Calculated properties

When ordered Mg0.5Zn0.5GeO3 [R3, rhombohedral] is calculated with r2SCAN+rVV10, the formation energy from the elements is -2.12 eV atom⁻¹.